1. Rb₄OCl₂ (space group I4/mmm, no. 139): N12 frequency of the lowest Γ-point optical mode (negative values denote imaginary frequencies) -110.3 cm-1
2. In₄P₃N (space group R3m, no. 160): r²SCAN mass density 5.090 g/cc, nearest-neighbor distance averaged over all atoms 2.408 Å, lattice parameter a 4.022 Å, c-axis lattice parameter 39.56 Å, mean distance between the nitrogen site and the 4 closest atoms 2.331 Å
3. As₄Se₄Br₃Cl (space group Cm, no. 8): HSE06+D3(BJ) calculated energy gap 1.57 eV
4. RbInSe (space group Cmcm), +2% uniaxial strain along [010]: MACE-MPA-0 (machine-learned potential) atomic volume 35.8 A^3/atom